Computed values

According to optB86b-vdW, the point defect Pt_Fe in MnFeIrAl (space group R3m) (substitution level 1/8) (remark: doubtful) has a DOS within ~0.4 eV of EF of 0.683 states/eV per atom, a DOS spin polarization near EF of 4.01 %, a net spin magnetization integrated over the cell of 0.159 μ_B and a maximum site-projected spin moment of 2.930 μ_B.

At the DFT-HSE06 level, V₂W₂CN₃ (space group Fmm2) shows a DOS within ~0.4 eV of EF of 0.212 states/eV per atom.

According to r2SCAN+SOC, the point defect S_B in YRh₃B₂ (space group P6/mmm) (substitution level 1/12) has a DOS within ~0.4 eV of EF of 0.335 states/eV per atom.

According to DFT (LDA), the point defect Si_C× in ordered Zr₂CSi₀.₅Sn₀.₅ (space group P6̄m2) (32-atom supercell) has a DOS within ~0.4 eV of EF of 0.369 states/eV per atom.